La2S5 (Immm) / r²SCAN+rVV10 / magnetic moment: 0.00 Bohr magnetons per atom
NaCoH4 (Imma) / r²SCAN / magnetic moment: 0.00 Bohr magnetons per atom